Calculated properties

formula & space group & case & method & result \\
\hline
GaIn5P6 & P3m1, #156 & - & r²SCAN & E_f -0.4 eV/atom \\
CuPd2Sc3 & P-3m1, #164 & on the lattice of Sc3Au2Cu & MACE-MPA-0 (machine-learned potential) & bulk elastic modulus 70 GPa \\